First-principles data

formula  space group  theory  average Pd-site bond length (12 nearest neighbors) [Å]
monoclinic Ni10PdMn  C2/m, no. 12  DFT-r2SCAN  2.535